Computed values

[hybrid DFT (HSE06)] interstitial O near the interface of Al2O3 on cation-terminated In0.5Ga0.5As(001), 0.7 Å into the In0.5Ga0.5As from interface 2, the lower cation-terminated (001) face of In0.5Ga0.5As against Al2O3, bonded to 1 As + 1 In at charge +2, bonded to 1 Al + 1 Ga + 1 In at charge -2 (remark: one site in one model): net spin moment (charge state +1) = 1 μB, length of the O atom's shortest bond, to As (charge state +1) = 1.702 Å, intrinsic atomic orbital (IAO) charge of the O atom (charge state +1) = -0.75 e, largest Hirshfeld spin of one atom, on As (charge state +1) = 0.42 μB
[hybrid DFT (HSE06)] a C vacancy near the interface of nitrided SiO2 on the polar faces of 4H-SiC, 3.2 Å into the 4H-SiC from interface 2, the C face, (000-1), of 4H-SiC against nitrided SiO2, at a site bonded to 4 Si (remark: one site in one model): net spin moment (charge state +2) = 0.00 μB, shortest distance across the vacancy, Si-Si (charge state +2) = 3.10 Å